Simulation summary

## ZnSiO₃ in Ibam, No. 72, uniaxial strain ε = -0.5% along [010]
HSE06@PBE results
calculated smallest direct gap: 5.586 eV

## strontium titanium oxide SrTiO₃ in Pm3̄m, No. 221, with the lattice vectors of SrHfO₃
GW (G0W0 from LDA) results
calculated smallest direct gap: 3.197 eV
measured: unstrained SrTiO3 (cubic perovskite, Pm-3m): smallest direct gap 3.75 eV

## Zn₆SeTe₅ in P3m1, No. 156, uniaxial strain ε = +1% along [11̄00]
HSE06@PBE results
calculated smallest direct gap: 1.504 eV

## scandium indium oxide ScInO₃ in R3c, No. 161
HSEsol results
calculated smallest direct gap: 4.338 eV

## SnGe₂N₄ in R3m, No. 160
rev-vdW-DF2 results
calculated smallest direct gap: 0.758 eV

## marcasite-type FeSe2 in Pnnm, +2% biaxial strain in the (010) plane, other dimensions held
B3LYP results
calculated smallest direct gap: 2.388 eV

## Sn₂SiGeO₈ in P1, No. 1
GGA-PBEsol results
calculated smallest direct gap: 2.634 eV

## potassium tantalum niobium oxide K₂TaNbO₆ in Pm, No. 6
HSE06@PBE results
calculated smallest direct gap: 4.117 eV